Calculated properties

crystal & system & functional & remark & bulk-to-segregation-site energy difference for the solute, substitutional in bulk Al3Sc as reference (negative = exothermic segregation) [eV] \\
\hline
Ti on the Sc sublattice at the Σ3 (112)[1-10] symmetric tilt GB of Cu3Au-structured Al3Sc & substituting for Sc 3.5 Å from the boundary plane, one solute atom per 1.64 nm² & DFT (r2SCAN) & not checked against measurements & -0.19 \\